First-principles data

When an F atom (in F4Mo; bonded to Mo, and to W of the surface; one of 3 alike) of reacted MoF6 (split into F4Mo (on W) and 2 × F (on W)) on bare W(110) (coverage 0.88 per nm²) is calculated with RPBE ΔSCF on r²SCAN+rVV10 geometries (remark: its lab check passed, but had no case like this; other products may be lower), the F 1s core-level binding energy relative to EF (calibrated against one experimental peak) is 684.51 eV.
When an F atom (bonded to C; one of 5 alike) of intact adsorbed hexafluoroacetylacetone (enol) on clean monoclinic HfO2(-111) surface (0.76 nm⁻² coverage) is calculated with PBEsol ΔSCF on r²SCAN+rVV10 geometries (remark: its lab check passed, but had no case like this; at best metastable, as a reacted form is lower), the F 1s binding energy (referenced to the vacuum level of the adsorbate-free surface, calibrated to one measured line) is 693.36 eV.
When an F atom (in a molecule with no bond to the surface; bonded to C; one of 3 alike) of intact adsorbed CF3COOH on amorphous SiO2 with 4.1 Si-CH3 per nm² (coverage 0.69 per nm²) is calculated with r²SCAN ΔSCF on r²SCAN+rVV10 geometries (remark: its lab check passed, but had no case like this; one small patch, and a learned potential made the glass), the F 1s binding energy (referenced to the vacuum level of the adsorbate-free surface, calibrated to one measured line) is 693.42 eV.
When an F atom (bonded to Si of the surface) of reacted CF (split into C (on Si) and F (on Si)) on bare CoSi2(111) slab whose topmost trilayer is Si–Co–Si (0.91 nm⁻² coverage) is calculated with PBEsol ΔSCF on r²SCAN+rVV10 geometries (remark: its lab check passed, but had no case like this; other products may be lower), the F 1s core-level binding energy relative to EF (calibrated against one experimental peak) is 684.97 eV.